r²SCAN run on RbPtP2O8 in P-3 finished: sizes of spin moments (with spin-orbit coupling, Pt) = 0.15 μB, net spin moment (with spin-orbit coupling) = 0.64 μB per formula unit
r²SCAN+rVV10 run on C5H10Cl2CuN4 in P-1 finished: bulk over shear modulus = 2.22, longitudinal sound speed = 3.44 km/s, transverse sound speed = 1.83 km/s, mean sound speed = 2.04 km/s, Debye temperature = 276 K, minimum lattice thermal conductivity = 0.81 W/(m K)
r²SCAN+U run on PuUKCl6 in P-31c finished: mean Bader charge (K) = 0.89 e, mean Bader charge (U) = 2.10 e, mean Bader charge (Pu) = 1.63 e, mean Bader charge (Cl) = -0.77 e
r²SCAN run on Ga2Pt2Ba in Fddd finished: quadrupole coupling size (Ga) = 46.9 MHz, highest NQR line (Ga) = 25.1 MHz
r²SCAN shifted to the HSE06 gap run on MoHf3Ca3N8 in R-3m finished: refractive index at 589 nm (across c) = 3.94, refractive index at 589 nm (along c) = 3.31
HSE06 run on CaZn2O10P2 in C2/c finished: computed band gap = 3.45 eV
r²SCAN+rVV10 run on TaScS4 in P2/m finished: elastic constant (C46) = -3.2 GPa
r²SCAN run on Cu3Mo2O8(OH)2 in P-1 finished: elastic constant (C11) = 59.3 GPa, elastic constant (C12) = 16.6 GPa, elastic constant (C13) = 32.9 GPa, elastic constant (C22) = 76.5 GPa, elastic constant (C23) = 24.0 GPa, elastic constant (C33) = 104 GPa
r²SCAN run on cubic YH3 finished: permittivity at 633 nm (ε1) = 10, permittivity at 633 nm (ε2) = 13
r²SCAN run on CuAuAl in I4mm finished: absorption of a small sphere in water (400 to 700 nm) = 17 μm²/μm³, absorption of a small sphere in water (700 to 1350 nm) = 4.7 μm²/μm³
r²SCAN run on KSrBe2B2O6F in P63/m finished: distance to the next valence band = 0.00 eV
r²SCAN run on SnRh2LaGe in P4/nmm finished: bulk modulus = 132 GPa
r²SCAN run on Ga3Cu8La3 in C2/m finished: states at the Fermi level per eV per atom of its element (La 5d) = 0.87, states at the Fermi level per eV per atom of its element (La 4f) = 0.092, states at the Fermi level per eV per atom of its element (Cu 3d) = 0.11, states at the Fermi level per eV per atom of its element (Ga 4s) = 0.047, states at the Fermi level per eV per atom of its element (Ga 4p) = 0.59
r²SCAN run on LaMgCu2 in P63/mmc finished: field gradient Vzz (La) = -3.08 ×10²¹ V/m², field gradient's asymmetry (La) = 0.00, quadrupole coupling size (La) = 15.4 MHz, highest NQR line (La) = 3.29 MHz, field gradient Vzz (Mg) = 2.70 ×10²¹ V/m², field gradient's asymmetry (Mg) = 0.00
r²SCAN+rVV10 run on CrBeNaTe3 in Cmcm finished: states at Fermi level with spin-orbit coupling = 0.15 per eV per atom
r²SCAN run on SnZnLa2 in P4/mmm finished: electrons per atom (filled shells, Sn 5s) = 1.4, band centre from the Fermi level (filled shells, Sn 5s) = -7.20 eV, electrons per atom (filled shells, Sn 5p) = 2.9, band centre from the Fermi level (filled shells, Sn 5p) = -1.80 eV